Crystal  Space group  Method  Result
Cr6AlSi  Pm-3, #200  r²SCAN + spin-orbit coupling  magnetocrystalline anisotropy constant 0.0061 MJ/m³; E_MCA 0.0006 meV per magnetic atom
Sc3Co7B2  R-3m  r²SCAN + spin-orbit coupling  magnetocrystalline anisotropy constant -0.51 MJ/m³; E_MCA -0.065 meV per magnetic atom
Fe3ZnC  R-3m, #166  r²SCAN + spin-orbit coupling  magnetocrystalline anisotropy constant 1.51 MJ/m³; E_MCA 0.18 meV per magnetic atom
Gd2CF2  P-3m1  r²SCAN + spin-orbit coupling  magnetocrystalline anisotropy constant 0.45 MJ/m³; E_MCA 0.11 meV per magnetic atom
WMnB  Pnma  r²SCAN + spin-orbit coupling  magnetocrystalline anisotropy constant 2.01 MJ/m³; E_MCA 0.40 meV per magnetic atom; μ₀H_a 7.2 T; hardness parameter κ 2.28; upper bound on (BH)_max 97 kJ/m³
MnRh2Pt  P4/mmm  r²SCAN + spin-orbit coupling  magnetocrystalline anisotropy constant 0.76 MJ/m³; E_MCA 0.27 meV per magnetic atom
Ni3CrSe4  P-43m  r²SCAN + spin-orbit coupling  magnetocrystalline anisotropy constant -0.13 MJ/m³; E_MCA -0.041 meV per magnetic atom
YCo9Si4  I4/mcm, #140  r²SCAN + spin-orbit coupling  magnetocrystalline anisotropy constant 0.51 MJ/m³; E_MCA 0.060 meV per magnetic atom; μ₀H_a 1.8 T; hardness parameter κ 1.15; upper bound on (BH)_max 96 kJ/m³
Zr2Cr3Ru  Cmcm, #63  r²SCAN + spin-orbit coupling  magnetocrystalline anisotropy constant 0.44 MJ/m³; E_MCA 0.090 meV per magnetic atom; μ₀H_a 4.0 T; hardness parameter κ 2.70; upper bound on (BH)_max 15 kJ/m³
SrNi2Ir  R-3m  r²SCAN + spin-orbit coupling  magnetocrystalline anisotropy constant -8.34 MJ/m³; E_MCA -1.3 meV per magnetic atom
CaNi2Ga2  I4/mmm, #139  r²SCAN + spin-orbit coupling  magnetocrystalline anisotropy constant 0.022 MJ/m³; E_MCA 0.0057 meV per magnetic atom
Zr4FePt  I422, #97  r²SCAN + spin-orbit coupling  magnetocrystalline anisotropy constant 0.43 MJ/m³; E_MCA 0.32 meV per magnetic atom
VCr2B6  P6/mmm, #191  r²SCAN + spin-orbit coupling  magnetocrystalline anisotropy constant -0.21 MJ/m³; E_MCA -0.047 meV per magnetic atom
Ni8Ir  I4/mmm  r²SCAN + spin-orbit coupling  magnetocrystalline anisotropy constant -2.51 MJ/m³; E_MCA -0.17 meV per magnetic atom
ScCoAs  Pnma  r²SCAN + spin-orbit coupling  magnetocrystalline anisotropy constant 0.058 MJ/m³; E_MCA 0.016 meV per magnetic atom; μ₀H_a 0.59 T; hardness parameter κ 1.10; upper bound on (BH)_max 12 kJ/m³
TlFeO3  Pnma, #62  r²SCAN + spin-orbit coupling  magnetocrystalline anisotropy constant 0.086 MJ/m³; E_MCA 0.031 meV per magnetic atom